DFT results

Rh5AgSe8 in I-4m2, #119, neutral rhodium vacancy (4-fold site), 28-atom cell, from the pure elements; PET-MAD-S 1.6 (machine-learned potential); ΔEf: 0.90 eV
Cu2SnS2Se in Cm, neutral Sn vacancy, 36-atom cell, from the pure elements; MACE-MPA-0 (machine-learned potential); ΔEf: 1.85 eV
InVTiC in P6_3mc, #186, neutral titanium self-interstitial, 32-atom cell, from the pure elements; hybrid DFT (HSE06) (remark: doubtful: it includes the strain energy of another functional's geometry); ΔEf: 5.40 eV
Nb6Ta2Ti in C2/m, #12, neutral tantalum vacancy, 36-atom cell, from the pure elements; DFT (r2SCAN); ΔEf: 2.89 eV
TaZrSr2O6 in P-1, #2, neutral oxygen vacancy (site 1 of 3), 30-atom cell, from the pure elements; SevenNet-l3i5 (machine-learned potential); ΔEf: 5.71 eV
IrZnF6 in R-3, #148, neutral copper interstitial defect, 32-atom cell, from the pure elements; MACE-MPA-0 (machine-learned potential); ΔEf: 0.34 eV
La5PSe4 in I4/mmm, #139, neutral lanthanum vacancy (next to 1 P and 5 Se), 30-atom cell, from the pure elements; PET-OMat-S (machine-learned potential); ΔEf: 2.48 eV
Ba2SiS4 in P2_1/m, #11, neutral lithium interstitial defect, 28-atom cell, from the pure elements; vdW-DF-C09 (remark: doubtful: it includes the strain energy of another functional's geometry); ΔEf: 0.56 eV
Zn3Cu3Pt2 in Pmmm, #47, neutral zinc vacancy (site 1 of 3), 32-atom cell, from the pure elements; PET-OMat-S (machine-learned potential); ΔEf: 1.55 eV
In3PdRh2Mg3 in P-62m, #189, neutral palladium-on-indium antisite, 27-atom cell, from the pure elements; DFT (r2SCAN); ΔEf: 0.18 eV
Mn4WTi5 in P4/mmm, #123, neutral titanium vacancy (8-fold site), 40-atom cell, from the pure elements; DFT (r2SCAN) (remark: doubtful: the cells may be in different spin or electronic states, so their differences needn't come from the stated change); ΔEf: 1.16 eV
Bi2Sb2S3Te3, neutral Te vacancy (6-fold site) in a sheet, 20-atom cell, from the pure elements; PET-OMat-S (machine-learned potential); ΔEf: 1.24 eV
Pd2Pt4V in C2/m, #12, neutral palladium-on-platinum antisite (next to 4 Pd, 6 Pt and 2 V), 28-atom cell, from the pure elements; hybrid DFT (HSE06) (remark: doubtful: it includes the strain energy of another functional's geometry); ΔEf: 0.13 eV
AlIn2Mg9 in P4/mmm, #123, neutral nitrogen interstitial defect, 48-atom cell, from the pure elements; r2SCAN+rVV10+SOC (remark: doubtful: it includes the strain energy of another functional's geometry); ΔEf: -0.92 eV
Ge2Bi2STe4 in R3m, #160, neutral sulfur-on-tellurium antisite (next to 3 Bi), 36-atom cell, from the pure elements; SevenNet-l3i5 (machine-learned potential) (remark: doubtful: it includes the strain energy of another functional's geometry); ΔEf: -0.15 eV
InSc2N3 in Pmmm, #47, neutral scandium-on-indium antisite, 48-atom cell, from the pure elements; mBEEF (remark: doubtful: it includes the strain energy of another functional's geometry); ΔEf: -4.85 eV